## ordered Ge0.5Si2.5N4 in Pm
PET-MAD-S 1.6 (machine-learned potential) results
volume: 11 Å³/atom

## ordered Si1.5Ge0.5C in Cc, +1.2% (001) biaxial strain
r²SCAN results
volume: 14 Å³/atom

## ZrSi2O6 in C222
BLYP results
volume: 18 Å³/atom

## FeCoNi in Imm2, -1% uniaxial strain along [010]
PET-OMat-S (machine-learned potential) results
volume: 11 Å³/atom